Calculated properties

The neutral V_In defect in In2GaAs3 (space group I-4m2, no. 119) (30-atom cell) was studied in PBEsol, where its mean radial shift ⟨Δr⟩ of the defect's first neighbours (negative if inward) equals -0.427 Å and its greatest distance moved by any host atom equals 0.500 Å.
A neutral O vacancy (site 1 of 4) in CdZn3O4 (space group P3m1) (32-atom cell) was studied in PBE, where its mean radial shift ⟨Δr⟩ of the defect's first neighbours (negative if inward) equals -0.126 Å and its greatest distance moved by any host atom equals 0.309 Å.